compound	system	functional	remark	oxygen-17 quadrupolar coupling C_Q [MHz]	EFG tensor asymmetry
InGaZnO₄ (amorphous, low density, 5.53 g/cm³)	O atom (bonded to 3 In; to 2 In and 1 Ga without the defect; 2.72 Å from the defect) at interstitial H (charge -1; as a hydroxyl; nearest metals Ga at 2.3 Å, Ga at 2.4 Å, Ga at 3.0 Å, Ga at 3.0 Å and Ga at 3.1 Å)	DFT-r2SCAN	such values missed their lab check; a learned potential made the glass; metals trap two of the electrons, and in HSE06 such forms are almost never as stable as charge +1; includes a lasting rearrangement of the glass	-5.40	0.67